Computed values

Crystal, Symmetry, Method, Result
In3Rh2Ca3, #189, r2SCAN meta-GGA, "occupation n_4d per Rh atom 8.8; rhodium 4d band centre (filled states only, Fermi level at zero) -1.94 eV; occupation n_5s per In atom 1.4; indium 5s band centre (filled states only, Fermi level at zero) -5.65 eV; occupation n_5p per In atom 2.3; indium 5p band centre (filled states only, Fermi level at zero) -2.27 eV"
In3ZnCa2, #8, r2SCAN meta-GGA, "occupation n_3d per Zn atom 10; zinc 3d band centre (filled states only, Fermi level at zero) -7.46 eV; occupation n_5s per In atom 1.3; indium 5s band centre (filled states only, Fermi level at zero) -5.81 eV; occupation n_5p per In atom 2.8; indium 5p band centre (filled states only, Fermi level at zero) -2.40 eV"
PuAc2Tl3S6, #12, r²SCAN+rVV10, occupation n_6d per Pu atom 2.0; occupation n_5f per Pu atom 5.3; VBM-referenced center of mass of the occupied Pu 5f partial DOS -0.58 eV; occupation n_3p per S atom 4.6; VBM-referenced center of mass of the occupied S 3p partial DOS -2.60 eV
Zn2Cu2Ni5, #12, r2SCAN meta-GGA, "occupation n_3d per Ni atom 9.0; nickel 3d band centre (filled states only, Fermi level at zero) -1.69 eV; occupation n_3d per Cu atom 9.8; copper 3d band centre (filled states only, Fermi level at zero) -3.13 eV; occupation n_3d per Zn atom 10; zinc 3d band centre (filled states only, Fermi level at zero) -7.43 eV"
ordered Rb0.5Na0.5Tl2, #191, r2SCAN meta-GGA, "occupation n_4p per Rb atom 6.0; rubidium 4p band centre (filled states only, Fermi level at zero) -12.79 eV; occupation n_6s per Tl atom 1.4; thallium 6s band centre (filled states only, Fermi level at zero) -6.54 eV; occupation n_6p per Tl atom 1.9; thallium 6p band centre (filled states only, Fermi level at zero) -2.45 eV"
NaTlP2O6, C2/c, r2SCAN meta-GGA, occupation n_2p per O atom 5.0; VBM-referenced center of mass of the occupied O 2p partial DOS -3.40 eV
Sc3Se4, R-3m, r²SCAN+rVV10, "occupation n_3d per Sc atom 1.8; occupation n_4p per Se atom 4.7; selenium 4p band centre (filled states only, Fermi level at zero) -4.02 eV"
Sc3GeN, #221, r2SCAN meta-GGA, "occupation n_2p per N atom 4.2; nitrogen 2p band centre (filled states only, Fermi level at zero) -4.93 eV"
Pd2Ni7As2, #2, r2SCAN meta-GGA, "occupation n_4p per As atom 3.7; arsenic 4p band centre (filled states only, Fermi level at zero) -5.58 eV"
AuPd3Ba2, #166, r2SCAN meta-GGA, "occupation n_5p per Ba atom 6.0; barium 5p band centre (filled states only, Fermi level at zero) -14.09 eV; occupation n_4d per Pd atom 9.6; palladium 4d band centre (filled states only, Fermi level at zero) -2.72 eV; occupation n_5d per Au atom 9.7; gold 5d band centre (filled states only, Fermi level at zero) -4.84 eV"
UCs2B2O7, #15, r2SCAN meta-GGA, occupation n_5p per Cs atom 5.9; VBM-referenced center of mass of the occupied Cs 5p partial DOS -6.37 eV; occupation n_6d per U atom 1.7; VBM-referenced center of mass of the occupied U 6d partial DOS -3.37 eV; occupation n_5f per U atom 2.5; VBM-referenced center of mass of the occupied U 5f partial DOS -1.68 eV
Pd3K2S4, #70, r2SCAN meta-GGA, occupation n_3p per K atom 6.0; VBM-referenced center of mass of the occupied K 3p partial DOS -14.08 eV; occupation n_4d per Pd atom 8.9; VBM-referenced center of mass of the occupied Pd 4d partial DOS -2.59 eV; occupation n_3p per S atom 4.6; VBM-referenced center of mass of the occupied S 3p partial DOS -2.98 eV
SnLa6S4, #63, r²SCAN+rVV10, "occupation n_5d per La atom 2.1; lanthanum 5d band centre (filled states only, Fermi level at zero) -2.70 eV; occupation n_4f per La atom 0.2; lanthanum 4f band centre (filled states only, Fermi level at zero) -2.27 eV; occupation n_5s per Sn atom 1.3; tin 5s band centre (filled states only, Fermi level at zero) -7.07 eV"
Al6ZrSc5, #71, r2SCAN meta-GGA, "occupation n_3d per Sc atom 2.0; scandium 3d band centre (filled states only, Fermi level at zero) -1.99 eV; occupation n_4d per Zr atom 3.3; zirconium 4d band centre (filled states only, Fermi level at zero) -2.14 eV; occupation n_3p per Al atom 2.3; aluminum 3p band centre (filled states only, Fermi level at zero) -2.88 eV"
V2CSb, #194, r2SCAN meta-GGA, "occupation n_5p per Sb atom 3.5; antimony 5p band centre (filled states only, Fermi level at zero) -4.22 eV"
IrZr2, #62, r2SCAN meta-GGA, "occupation n_4d per Zr atom 3.0; zirconium 4d band centre (filled states only, Fermi level at zero) -2.32 eV; occupation n_5d per Ir atom 7.9; iridium 5d band centre (filled states only, Fermi level at zero) -3.35 eV"
Zn5V4, #139, r2SCAN meta-GGA, "occupation n_3d per V atom 4.1; vanadium 3d band centre (filled states only, Fermi level at zero) -1.45 eV; occupation n_3d per Zn atom 10; zinc 3d band centre (filled states only, Fermi level at zero) -7.40 eV"
Pd6In2B, Fm-3m, r2SCAN meta-GGA, "occupation n_2p per B atom 2.2; boron 2p band centre (filled states only, Fermi level at zero) -5.59 eV"
C8H8OS, #14, r²SCAN+rVV10, occupation n_3p per S atom 3.8; VBM-referenced center of mass of the occupied S 3p partial DOS -2.86 eV
In3ZnRh4, #123, r2SCAN meta-GGA, "occupation n_5p per In atom 2.0; indium 5p band centre (filled states only, Fermi level at zero) -4.21 eV"
Zr4NiPd, Cmmm, r2SCAN meta-GGA, "occupation n_4d per Zr atom 3.1; zirconium 4d band centre (filled states only, Fermi level at zero) -1.70 eV; occupation n_3d per Ni atom 8.8; nickel 3d band centre (filled states only, Fermi level at zero) -1.99 eV; occupation n_4d per Pd atom 9.2; palladium 4d band centre (filled states only, Fermi level at zero) -4.04 eV"
Rh4MgLa, #216, r2SCAN meta-GGA, "occupation n_5d per La atom 2.4; lanthanum 5d band centre (filled states only, Fermi level at zero) -2.50 eV; occupation n_4f per La atom 0.2; lanthanum 4f band centre (filled states only, Fermi level at zero) -1.75 eV; occupation n_4d per Rh atom 8.3; rhodium 4d band centre (filled states only, Fermi level at zero) -2.28 eV"
RhY3Si3, #12, r2SCAN meta-GGA, "occupation n_4d per Y atom 2.1; yttrium 4d band centre (filled states only, Fermi level at zero) -2.20 eV; occupation n_4d per Rh atom 8.4; rhodium 4d band centre (filled states only, Fermi level at zero) -3.01 eV; occupation n_3p per Si atom 2.9; silicon 3p band centre (filled states only, Fermi level at zero) -2.93 eV"
H3TeSBr3, P1, r²SCAN+rVV10, occupation n_1s per H atom 0.6; VBM-referenced center of mass of the occupied H 1s partial DOS -7.14 eV; occupation n_5s per Te atom 2.0; VBM-referenced center of mass of the occupied Te 5s partial DOS -10.57 eV; occupation n_5p per Te atom 3.5; VBM-referenced center of mass of the occupied Te 5p partial DOS -2.83 eV
Sc4O5, I4/m, r2SCAN meta-GGA, "occupation n_3d per Sc atom 1.5; scandium 3d band centre (filled states only, Fermi level at zero) -4.94 eV; occupation n_2p per O atom 5.0; oxygen 2p band centre (filled states only, Fermi level at zero) -6.44 eV"
AlZn2RhY4, #166, r2SCAN meta-GGA, "occupation n_4d per Y atom 2.3; yttrium 4d band centre (filled states only, Fermi level at zero) -2.00 eV; occupation n_4d per Rh atom 8.4; rhodium 4d band centre (filled states only, Fermi level at zero) -2.46 eV; occupation n_3d per Zn atom 9.9; zinc 3d band centre (filled states only, Fermi level at zero) -7.35 eV"
In2Sr5As, #140, r2SCAN meta-GGA, "occupation n_4p per As atom 4.8; arsenic 4p band centre (filled states only, Fermi level at zero) -2.00 eV"
Al5La4Ba, #123, r2SCAN meta-GGA, "occupation n_5p per Ba atom 5.9; barium 5p band centre (filled states only, Fermi level at zero) -13.91 eV; occupation n_5d per La atom 2.3; lanthanum 5d band centre (filled states only, Fermi level at zero) -1.88 eV; occupation n_4f per La atom 0.2; lanthanum 4f band centre (filled states only, Fermi level at zero) -0.98 eV"
Zn2Pd8S, #71, r2SCAN meta-GGA, "occupation n_4d per Pd atom 9.4; palladium 4d band centre (filled states only, Fermi level at zero) -2.70 eV; occupation n_3d per Zn atom 10; zinc 3d band centre (filled states only, Fermi level at zero) -6.95 eV; occupation n_3p per S atom 4.3; sulfur 3p band centre (filled states only, Fermi level at zero) -6.03 eV"
ScTlK2Br6, #146, r²SCAN+rVV10, occupation n_3p per K atom 6.0; VBM-referenced center of mass of the occupied K 3p partial DOS -12.37 eV; occupation n_6s per Tl atom 1.9; VBM-referenced center of mass of the occupied Tl 6s partial DOS -3.28 eV; occupation n_6p per Tl atom 0.8; occupation n_3d per Sc atom 1.5
PaAuBa2S5, #36, r²SCAN+rVV10, occupation n_5p per Ba atom 6.0; VBM-referenced center of mass of the occupied Ba 5p partial DOS -12.81 eV; occupation n_5d per Au atom 9.6; VBM-referenced center of mass of the occupied Au 5d partial DOS -3.67 eV; occupation n_6d per Pa atom 2.8; occupation n_5f per Pa atom 1.7
Ir2AgSn4, R-3m, r2SCAN meta-GGA, "occupation n_5d per Ir atom 8.2; iridium 5d band centre (filled states only, Fermi level at zero) -2.74 eV; occupation n_4d per Ag atom 9.8; silver 4d band centre (filled states only, Fermi level at zero) -5.00 eV; occupation n_5s per Sn atom 1.4; tin 5s band centre (filled states only, Fermi level at zero) -7.62 eV"